DFT results

At the PET-OMat-S (machine-learned potential) level, Sc2InN3 (space group P-3m1) (+1% uniaxial strain along [0001]) shows a strain energy per atom of 1.150 meV atom⁻¹ and a uniaxial stress (tension positive) of 3.122 GPa.

According to DFT-r2SCAN, aluminum niobium oxide (AlNbO4) (space group Cmmm) ((100) in-plane biaxial strain of -1%) has a volume per atom of 10.1 A^3/atom.